formula, case, functional, remark, result
p(2×2) asymmetric-dimer reconstruction of clean Si(100), "surface Si atom (bonded to 3 Si, and to C of the adsorbate; 0.4 Å below the adsorbate-free surface's top heavy atom) beside intact adsorbed CF3COOH, coverage = 0.85/nm2", PBEsol ΔSCF on r²SCAN+rVV10 geometries, "at best metastable, as a reacted form is lower", "core-level Si 2p3/2 binding energy (from the vacuum level of the adsorbate-free surface, calibrated to one measured line) 104.47 eV; core-level Si 2p3/2 binding-energy shift (relative to the substrate's own line) 0.13 eV"
α-cristobalite SiO2 (101) with silanol number αOH = 4.9 nm⁻² (single silanols), "Si atom (in ClH2OSi; bonded to H, O and Cl, and to O of the surface) of the adsorbed product of the step O-SiHCl2* + H2O → O-SiHCl(OH)* + HCl (earlier: SiHCl3 binds at O-H and loses Cl as HCl), coverage = 0.61/nm2", r²SCAN ΔSCF on r²SCAN+rVV10 geometries, "its lab check passed, but had no case like this; the product may have lower forms", "core-level Si 2p3/2 binding energy (from the vacuum level of the adsorbate-free surface, calibrated to one measured line) 108.49 eV; core-level Si 2p3/2 binding-energy shift (relative to the substrate's own line) -0.15 eV; initial-state part of the Si 2p3/2 shift (relative to the substrate's own line) -0.20 eV; final-state (screening) part of the Si 2p3/2 shift (relative to the substrate's own line) 0.05 eV"
"bare NiSi(010), in the setting Pnma, whose b is the shortest axis", "surface Si atom (bonded to 4 Ni, and to O of the adsorbate; 0.2 Å above the adsorbate-free surface's top heavy atom) beside intact adsorbed Co(CO)3(NO), coverage 0.89 per nm²", RPBE ΔSCF on r²SCAN+rVV10 geometries, "its lab check passed, but had no case like this; the thin slab distorts; the surface is metastable, as it has a lower form; partly dissociated, with a bond stretched by over 18%; a bond of the surface opens", "core-level Si 2p3/2 binding energy (from the Fermi level, calibrated to one measured line) 100.04 eV; core-level Si 2p3/2 binding-energy shift (relative to the substrate's own line) 0.36 eV"